Calculated properties

binary-encounter-Bethe (BEB) theory on Hartree-Fock orbitals with an ωB97M-V threshold run on gaseous Ti(OEt), name: ethoxotitanium (remark: not checked against measurements; a ground state's spin is unsure) finished: electron-impact ionization rate constant (Maxwellian EEDF, T_e = 2 eV) = 1.9e-15 m³/s, electron-impact ionization rate constant (Maxwellian EEDF, T_e = 3 eV) = 7.8e-15 m³/s
binary-encounter-Bethe (BEB) theory on G0W0 levels//ωB97X-D3(BJ) run on gaseous Ru(EtCp)(CO)2, name: dicarbonyl(ethylcyclopentadienyl)ruthenium (remark: not checked against measurements) finished: electron-impact ionization rate constant (Maxwellian EEDF, T_e = 2 eV) = 1.3e-15 m³/s, electron-impact ionization rate constant (Maxwellian EEDF, T_e = 3 eV) = 8.1e-15 m³/s, electron-impact ionization rate constant (Maxwellian EEDF, T_e = 5 eV) = 4.5e-14 m³/s, electron-impact ionization rate constant (Maxwellian EEDF, T_e = 10 eV) = 2.1e-13 m³/s
binary-encounter-Bethe (BEB) theory on G0W0 levels//ωB97X-D3(BJ) run on gaseous RuH(CO), name: carbonylhydridoruthenium (remark: not checked against measurements) finished: electron-impact ionization rate constant (Maxwellian EEDF, T_e = 2 eV) = 7.4e-16 m³/s, electron-impact ionization rate constant (Maxwellian EEDF, T_e = 3 eV) = 4.4e-15 m³/s, electron-impact ionization rate constant (Maxwellian EEDF, T_e = 5 eV) = 2.2e-14 m³/s, electron-impact ionization rate constant (Maxwellian EEDF, T_e = 10 eV) = 9.1e-14 m³/s
binary-encounter-Bethe (BEB) theory on G0W0 levels//ωB97X-D3(BJ) run on gaseous CoEt(CO)3, name: tricarbonyl(ethyl)cobalt (remark: not checked against measurements) finished: electron-impact ionization rate constant (Maxwellian EEDF, T_e = 2 eV) = 5.5e-16 m³/s, electron-impact ionization rate constant (Maxwellian EEDF, T_e = 3 eV) = 3.6e-15 m³/s, electron-impact ionization rate constant (Maxwellian EEDF, T_e = 5 eV) = 2.1e-14 m³/s, electron-impact ionization rate constant (Maxwellian EEDF, T_e = 10 eV) = 1.1e-13 m³/s
binary-encounter-Bethe (BEB) theory on G0W0 levels//ωB97X-D3(BJ) run on gaseous AlF(OH), name: fluoro(hydroxo)aluminium (remark: not checked against measurements) finished: electron-impact ionization rate constant (Maxwellian EEDF, T_e = 2 eV) = 1.6e-16 m³/s, electron-impact ionization rate constant (Maxwellian EEDF, T_e = 3 eV) = 1.2e-15 m³/s, electron-impact ionization rate constant (Maxwellian EEDF, T_e = 5 eV) = 7.4e-15 m³/s, electron-impact ionization rate constant (Maxwellian EEDF, T_e = 10 eV) = 3.8e-14 m³/s
binary-encounter-Bethe (BEB) theory on G0W0 levels//ωB97X-D3(BJ) run on gaseous Si(NMe2)(OMe)3, name: (dimethylamino)trimethoxysilane (remark: not checked against measurements) finished: electron-impact ionization rate constant (Maxwellian EEDF, T_e = 2 eV) = 5e-16 m³/s, electron-impact ionization rate constant (Maxwellian EEDF, T_e = 3 eV) = 4.2e-15 m³/s, electron-impact ionization rate constant (Maxwellian EEDF, T_e = 5 eV) = 2.9e-14 m³/s, electron-impact ionization rate constant (Maxwellian EEDF, T_e = 10 eV) = 1.6e-13 m³/s
binary-encounter-Bethe (BEB) theory on G0W0 levels//ωB97X-D3(BJ) run on gaseous BCl(OMe), name: chloro(methoxo)boron (remark: not checked against measurements) finished: electron-impact ionization rate constant (Maxwellian EEDF, T_e = 2 eV) = 2.4e-16 m³/s, electron-impact ionization rate constant (Maxwellian EEDF, T_e = 3 eV) = 1.9e-15 m³/s, electron-impact ionization rate constant (Maxwellian EEDF, T_e = 5 eV) = 1.2e-14 m³/s, electron-impact ionization rate constant (Maxwellian EEDF, T_e = 10 eV) = 6.5e-14 m³/s
binary-encounter-Bethe (BEB) theory on G0W0 levels//ωB97X-D3(BJ) run on gaseous BEt2Cl, name: chlorodiethylborane (remark: not checked against measurements) finished: electron-impact ionization rate constant (Maxwellian EEDF, T_e = 2 eV) = 2.7e-16 m³/s, electron-impact ionization rate constant (Maxwellian EEDF, T_e = 3 eV) = 2.7e-15 m³/s, electron-impact ionization rate constant (Maxwellian EEDF, T_e = 5 eV) = 2.1e-14 m³/s, electron-impact ionization rate constant (Maxwellian EEDF, T_e = 10 eV) = 1.2e-13 m³/s
binary-encounter-Bethe (BEB) theory on G0W0 levels//ωB97X-D3(BJ) run on gaseous n-C3F7OCH3, name: heptafluoropropyl methyl ether (remark: not checked against measurements) finished: electron-impact ionization rate constant (Maxwellian EEDF, T_e = 2 eV) = 4.8e-17 m³/s, electron-impact ionization rate constant (Maxwellian EEDF, T_e = 3 eV) = 7.4e-16 m³/s, electron-impact ionization rate constant (Maxwellian EEDF, T_e = 5 eV) = 8.3e-15 m³/s, electron-impact ionization rate constant (Maxwellian EEDF, T_e = 10 eV) = 6.7e-14 m³/s
binary-encounter-Bethe (BEB) theory on G0W0 levels//ωB97X-D3(BJ) run on gaseous Al(MeCp)Me, name: methyl(methylcyclopentadienyl)aluminium (remark: not checked against measurements) finished: electron-impact ionization rate constant (Maxwellian EEDF, T_e = 2 eV) = 1.7e-15 m³/s, electron-impact ionization rate constant (Maxwellian EEDF, T_e = 3 eV) = 8.6e-15 m³/s, electron-impact ionization rate constant (Maxwellian EEDF, T_e = 5 eV) = 4.1e-14 m³/s, electron-impact ionization rate constant (Maxwellian EEDF, T_e = 10 eV) = 1.8e-13 m³/s
binary-encounter-Bethe (BEB) theory on G0W0 levels//ωB97X-D3(BJ) run on gaseous OsI4, name: osmium tetraiodide (remark: not checked against measurements) finished: electron-impact ionization rate constant (Maxwellian EEDF, T_e = 2 eV) = 2e-15 m³/s, electron-impact ionization rate constant (Maxwellian EEDF, T_e = 3 eV) = 1.3e-14 m³/s, electron-impact ionization rate constant (Maxwellian EEDF, T_e = 5 eV) = 6.6e-14 m³/s, electron-impact ionization rate constant (Maxwellian EEDF, T_e = 10 eV) = 2.7e-13 m³/s
binary-encounter-Bethe (BEB) theory on G0W0 levels//ωB97X-D3(BJ) run on gaseous Nb(O)Me3, name: trimethyloxoniobium (remark: not checked against measurements) finished: electron-impact ionization rate constant (Maxwellian EEDF, T_e = 2 eV) = 3.7e-16 m³/s, electron-impact ionization rate constant (Maxwellian EEDF, T_e = 3 eV) = 3.3e-15 m³/s, electron-impact ionization rate constant (Maxwellian EEDF, T_e = 5 eV) = 2.2e-14 m³/s, electron-impact ionization rate constant (Maxwellian EEDF, T_e = 10 eV) = 1.2e-13 m³/s
binary-encounter-Bethe (BEB) theory on G0W0 levels//ωB97X-D3(BJ) run on gaseous BCl3(SMe2), name: trichloro(dimethyl sulfide)boron (remark: not checked against measurements) finished: electron-impact ionization rate constant (Maxwellian EEDF, T_e = 2 eV) = 4.8e-16 m³/s, electron-impact ionization rate constant (Maxwellian EEDF, T_e = 3 eV) = 4.3e-15 m³/s, electron-impact ionization rate constant (Maxwellian EEDF, T_e = 5 eV) = 3e-14 m³/s, electron-impact ionization rate constant (Maxwellian EEDF, T_e = 10 eV) = 1.6e-13 m³/s
binary-encounter-Bethe (BEB) theory on G0W0 levels//ωB97X-D3(BJ) run on gaseous YH(NHMe)2, name: hydridobis(methylamido)yttrium (remark: not checked against measurements) finished: electron-impact ionization rate constant (Maxwellian EEDF, T_e = 2 eV) = 1e-15 m³/s, electron-impact ionization rate constant (Maxwellian EEDF, T_e = 3 eV) = 6.3e-15 m³/s, electron-impact ionization rate constant (Maxwellian EEDF, T_e = 5 eV) = 3.3e-14 m³/s, electron-impact ionization rate constant (Maxwellian EEDF, T_e = 10 eV) = 1.4e-13 m³/s
binary-encounter-Bethe (BEB) theory on G0W0 levels//ωB97X-D3(BJ) run on gaseous GaO2, name: gallium dioxide (remark: not checked against measurements) finished: electron-impact ionization rate constant (Maxwellian EEDF, T_e = 2 eV) = 1.2e-16 m³/s, electron-impact ionization rate constant (Maxwellian EEDF, T_e = 3 eV) = 1.1e-15 m³/s, electron-impact ionization rate constant (Maxwellian EEDF, T_e = 5 eV) = 7.3e-15 m³/s, electron-impact ionization rate constant (Maxwellian EEDF, T_e = 10 eV) = 3.9e-14 m³/s
binary-encounter-Bethe (BEB) theory on G0W0 levels//ωB97X-D3(BJ) run on gaseous Ni(C2Me2)(CO)3, name: (2-butyne)tricarbonylnickel (remark: not checked against measurements) finished: electron-impact ionization rate constant (Maxwellian EEDF, T_e = 2 eV) = 7.7e-16 m³/s, electron-impact ionization rate constant (Maxwellian EEDF, T_e = 3 eV) = 4.7e-15 m³/s, electron-impact ionization rate constant (Maxwellian EEDF, T_e = 5 eV) = 2.7e-14 m³/s, electron-impact ionization rate constant (Maxwellian EEDF, T_e = 10 eV) = 1.4e-13 m³/s
binary-encounter-Bethe (BEB) theory on G0W0 levels//ωB97X-D3(BJ) run on gaseous POF2, name: difluorooxophosphorus (remark: not checked against measurements) finished: electron-impact ionization rate constant (Maxwellian EEDF, T_e = 2 eV) = 3.5e-17 m³/s, electron-impact ionization rate constant (Maxwellian EEDF, T_e = 3 eV) = 4.4e-16 m³/s, electron-impact ionization rate constant (Maxwellian EEDF, T_e = 5 eV) = 4.1e-15 m³/s, electron-impact ionization rate constant (Maxwellian EEDF, T_e = 10 eV) = 2.9e-14 m³/s
binary-encounter-Bethe (BEB) theory on Hartree-Fock orbitals with an ωB97M-V threshold run on gaseous TiOBr, name: bromooxotitanium (remark: not checked against measurements; its ionization threshold is unsure) finished: electron-impact ionization rate constant (Maxwellian EEDF, T_e = 2 eV) = 2.9e-16 m³/s
binary-encounter-Bethe (BEB) theory on G0W0 levels//ωB97X-D3(BJ) run on gaseous MoOF3, name: trifluorooxomolybdenum (remark: not checked against measurements) finished: electron-impact ionization rate constant (Maxwellian EEDF, T_e = 2 eV) = 6.1e-17 m³/s, electron-impact ionization rate constant (Maxwellian EEDF, T_e = 3 eV) = 6.8e-16 m³/s, electron-impact ionization rate constant (Maxwellian EEDF, T_e = 5 eV) = 6.1e-15 m³/s, electron-impact ionization rate constant (Maxwellian EEDF, T_e = 10 eV) = 4.3e-14 m³/s
binary-encounter-Bethe (BEB) theory on G0W0 levels//ωB97X-D3(BJ) run on gaseous InCl2(OtBu), name: (tert-butoxo)dichloroindium (remark: not checked against measurements) finished: electron-impact ionization rate constant (Maxwellian EEDF, T_e = 2 eV) = 3.8e-16 m³/s, electron-impact ionization rate constant (Maxwellian EEDF, T_e = 3 eV) = 3.8e-15 m³/s, electron-impact ionization rate constant (Maxwellian EEDF, T_e = 5 eV) = 2.8e-14 m³/s, electron-impact ionization rate constant (Maxwellian EEDF, T_e = 10 eV) = 1.6e-13 m³/s
binary-encounter-Bethe (BEB) theory on G0W0 levels//ωB97X-D3(BJ) run on gaseous Ir(iPr-amd)(CO), name: carbonyl(N,N'-diisopropylacetamidinato)iridium (remark: not checked against measurements) finished: electron-impact ionization rate constant (Maxwellian EEDF, T_e = 2 eV) = 2.3e-15 m³/s, electron-impact ionization rate constant (Maxwellian EEDF, T_e = 3 eV) = 1.3e-14 m³/s, electron-impact ionization rate constant (Maxwellian EEDF, T_e = 5 eV) = 6.5e-14 m³/s, electron-impact ionization rate constant (Maxwellian EEDF, T_e = 10 eV) = 2.9e-13 m³/s
binary-encounter-Bethe (BEB) theory on Hartree-Fock orbitals with an ωB97M-V threshold run on gaseous TeCl(NiPr2), name: chloro(diisopropylamido)tellurium (remark: not checked against measurements) finished: electron-impact ionization rate constant (Maxwellian EEDF, T_e = 2 eV) = 9e-16 m³/s, electron-impact ionization rate constant (Maxwellian EEDF, T_e = 3 eV) = 6.1e-15 m³/s, electron-impact ionization rate constant (Maxwellian EEDF, T_e = 5 eV) = 3.6e-14 m³/s, electron-impact ionization rate constant (Maxwellian EEDF, T_e = 10 eV) = 1.8e-13 m³/s
binary-encounter-Bethe (BEB) theory on Hartree-Fock orbitals with an ωB97M-V threshold run on gaseous TiClI, name: chloroiodotitanium (remark: not checked against measurements) finished: electron-impact ionization rate constant (Maxwellian EEDF, T_e = 2 eV) = 5.4e-16 m³/s, electron-impact ionization rate constant (Maxwellian EEDF, T_e = 3 eV) = 4e-15 m³/s, electron-impact ionization rate constant (Maxwellian EEDF, T_e = 5 eV) = 2.3e-14 m³/s, electron-impact ionization rate constant (Maxwellian EEDF, T_e = 10 eV) = 1e-13 m³/s
binary-encounter-Bethe (BEB) theory on G0W0 levels//ωB97X-D3(BJ) run on gaseous TaCl5(NHMe2), name: pentachloro(dimethylamine)tantalum (remark: not checked against measurements) finished: electron-impact ionization rate constant (Maxwellian EEDF, T_e = 2 eV) = 5.8e-16 m³/s, electron-impact ionization rate constant (Maxwellian EEDF, T_e = 3 eV) = 5.6e-15 m³/s, electron-impact ionization rate constant (Maxwellian EEDF, T_e = 5 eV) = 4e-14 m³/s, electron-impact ionization rate constant (Maxwellian EEDF, T_e = 10 eV) = 2.1e-13 m³/s
binary-encounter-Bethe (BEB) theory on G0W0 levels//ωB97X-D3(BJ) run on gaseous NEtMe, name: ethylmethylaminyl radical (remark: not checked against measurements) finished: electron-impact ionization rate constant (Maxwellian EEDF, T_e = 2 eV) = 2e-16 m³/s, electron-impact ionization rate constant (Maxwellian EEDF, T_e = 3 eV) = 1.8e-15 m³/s, electron-impact ionization rate constant (Maxwellian EEDF, T_e = 5 eV) = 1.3e-14 m³/s, electron-impact ionization rate constant (Maxwellian EEDF, T_e = 10 eV) = 7.2e-14 m³/s
binary-encounter-Bethe (BEB) theory on Hartree-Fock orbitals with an ωB97M-V threshold run on gaseous Co(OMe), name: methoxocobalt (remark: not checked against measurements; its ionization threshold is unsure; a ground state's spin is unsure; spin-contaminated) finished: electron-impact ionization rate constant (Maxwellian EEDF, T_e = 2 eV) = 5.6e-16 m³/s, electron-impact ionization rate constant (Maxwellian EEDF, T_e = 3 eV) = 3.1e-15 m³/s, electron-impact ionization rate constant (Maxwellian EEDF, T_e = 5 eV) = 1.5e-14 m³/s
binary-encounter-Bethe (BEB) theory on G0W0 levels//ωB97X-D3(BJ) run on gaseous TiCp(OMe)3, name: (cyclopentadienyl)trimethoxotitanium (remark: not checked against measurements) finished: electron-impact ionization rate constant (Maxwellian EEDF, T_e = 2 eV) = 8.8e-16 m³/s, electron-impact ionization rate constant (Maxwellian EEDF, T_e = 3 eV) = 6.6e-15 m³/s, electron-impact ionization rate constant (Maxwellian EEDF, T_e = 5 eV) = 4.1e-14 m³/s, electron-impact ionization rate constant (Maxwellian EEDF, T_e = 10 eV) = 2.1e-13 m³/s
binary-encounter-Bethe (BEB) theory on G0W0 levels//ωB97X-D3(BJ) run on gaseous SiMe2(SH), name: dimethyl(sulfanyl)silicon (remark: not checked against measurements) finished: electron-impact ionization rate constant (Maxwellian EEDF, T_e = 2 eV) = 6.9e-16 m³/s, electron-impact ionization rate constant (Maxwellian EEDF, T_e = 3 eV) = 4.4e-15 m³/s, electron-impact ionization rate constant (Maxwellian EEDF, T_e = 5 eV) = 2.5e-14 m³/s, electron-impact ionization rate constant (Maxwellian EEDF, T_e = 10 eV) = 1.1e-13 m³/s
binary-encounter-Bethe (BEB) theory on G0W0 levels//ωB97X-D3(BJ) run on gaseous BeMe2, name: dimethylberyllium (remark: not checked against measurements) finished: electron-impact ionization rate constant (Maxwellian EEDF, T_e = 2 eV) = 1.6e-16 m³/s, electron-impact ionization rate constant (Maxwellian EEDF, T_e = 3 eV) = 1.6e-15 m³/s, electron-impact ionization rate constant (Maxwellian EEDF, T_e = 5 eV) = 1.1e-14 m³/s, electron-impact ionization rate constant (Maxwellian EEDF, T_e = 10 eV) = 6.1e-14 m³/s
binary-encounter-Bethe (BEB) theory on Hartree-Fock orbitals with an ωB97M-V threshold run on gaseous MoCl4(PMe3)2, name: tetrachlorobis(trimethylphosphine)molybdenum (remark: not checked against measurements; its ionization threshold is unsure) finished: electron-impact ionization rate constant (Maxwellian EEDF, T_e = 2 eV) = 1.1e-15 m³/s
binary-encounter-Bethe (BEB) theory on G0W0 levels//ωB97X-D3(BJ) run on gaseous RhH2F, name: fluorodihydridorhodium (remark: not checked against measurements; a species has a lower, rearranged form) finished: electron-impact ionization rate constant (Maxwellian EEDF, T_e = 2 eV) = 2e-16 m³/s, electron-impact ionization rate constant (Maxwellian EEDF, T_e = 3 eV) = 1.7e-15 m³/s, electron-impact ionization rate constant (Maxwellian EEDF, T_e = 5 eV) = 1.1e-14 m³/s, electron-impact ionization rate constant (Maxwellian EEDF, T_e = 10 eV) = 5.7e-14 m³/s
binary-encounter-Bethe (BEB) theory on G0W0 levels//ωB97X-D3(BJ) run on gaseous NbO2, name: niobium dioxide (remark: not checked against measurements) finished: electron-impact ionization rate constant (Maxwellian EEDF, T_e = 2 eV) = 4.1e-16 m³/s, electron-impact ionization rate constant (Maxwellian EEDF, T_e = 3 eV) = 2.6e-15 m³/s, electron-impact ionization rate constant (Maxwellian EEDF, T_e = 5 eV) = 1.4e-14 m³/s, electron-impact ionization rate constant (Maxwellian EEDF, T_e = 10 eV) = 6.4e-14 m³/s